Simulation summary

H-covered Ge(111), neutral S atom on Ge's site, 1.25 nm² cell by r2SCAN+rVV10 (remark: this method missed its lab check; includes a rearrangement of the surface) → segregation energy from layer 8 to the first subsurface layer (negative if favourable) -0.57 eV, energy of the substituent in layer 3 relative to layer 8 (negative if favourable) -0.03 eV, energy change on moving the substituent from the eighth atomic layer to the fourth (negative if favourable) 0.00 eV